DFT results

Compound  System  Theory  Remark  Core-electron binding energy shift ΔCEBE of Zn 2p from the Zn mean in the defect-free film [eV]
amorphous-phase InGaZnO4  Zn atom (neighbours O at 2.01, 2.03, 2.06 and 2.09 Å; H at 1.90 Å; nearest metal Zn at 2.86 Å; 1.9 Å from the defect) at an O vacancy holding one H (charge +1; as H on metal; the missing O was bonded to 1 In, 2 Ga and 1 Zn; nearest metals Zn at 2.0 Å, Ga at 2.2 Å, In at 2.3 Å, Zn at 3.3 Å and Ga at 3.4 Å)  r2SCAN ΔSCF  not checked against measurements; a learned potential made the glass; includes a lasting rearrangement of the glass; without the cell's charged background, about 0.2 eV higher per unit of positive charge  -0.23